First-principles data

We ran PBEsol on W substituted for Si at the (113) twin boundary in TiSi2 (C54 structure) (areal solute density 1.4 atoms/nm², lattice parameters ordered a < b < c) (remark: not checked against measurements) and found that its energy of segregation from the same kind of site in bulk TiSi2 to the most stable site (negative if bound) is -1.77 eV.

When the surface step CNH* → NH* + C* over Al/Cu-terminated θ-CuAl2(101) is calculated with rev-vdW-DF2 (remark: not checked against measurements; the surface itself rearranges), the surface reaction energy ΔE, each adsorbate in its own cell is -0.63 eV.

When a substrate-free film of 7 cation layers cut parallel to (0001) from a wurtzite-type GaN crystal (P63mc) (2×2 cell (35 Å²), OH⁻ on the +P face and H⁺ on the −P face, 3 each, 1 Al-for-Ga substitution(s) in the outermost cation layer at the −P surface) is calculated with r²SCAN+rVV10 (remark: not checked against measurements; sensitive to the arrangement of H; the k-mesh can miss a band edge), the ionisation energy EI on the P+ side is 5.13 eV, the IP (P⁻ surface) is 4.06 eV, the Eea (positively polarised face) is 2.91 eV, the Eea (negatively polarised face) is 1.84 eV and the calculated band-gap energy (counting any surface states) is 2.22 eV.

When a Zn atom (neighbours O at 1.91, 1.98 and 2.00 Å; H at 1.67 Å; nearest metal Zn at 2.86 Å; 1.67 Å from the defect) at an O vacancy holding one H (charge -1; as H on metal; the missing O was bonded to 1 In and 2 Zn; nearest metals Zn at 1.8 Å, In at 1.9 Å, Zn at 1.9 Å, In at 3.1 Å and Ga at 3.5 Å) in amorphous In-Ga-Zn oxide (In:Ga:Zn = 3:1:2) is calculated with r2SCAN (remark: not checked against measurements; a learned potential made the glass; it may ionize in a larger cell; metals trap two of the electrons, and in HSE06 such forms are almost never as stable as charge +1; without the cell's charged background, about 0.2 eV higher per unit of positive charge; with the core hole its sign may differ), the initial-state Zn 1s core-level binding energy shift relative to the Zn average in the defect-free film is 0.41 eV and the change in the atom's initial-state Zn 1s binding energy on introducing the defect is 0.79 eV.